Simulation summary

We ran WC on the (001) surface of AgTcO4 [I41/a] (11.1 Å film) (remark: doubtful: it includes the strain energy of another functional's geometry) and found that its surface energy σ is 0.12 J/m^2. When the (100) surface of LaSbTe [P4/nmm] (4.4 Å film) is calculated with PET-OMat-S (machine-learned potential), the surface energy σ is 0.46 J/m^2.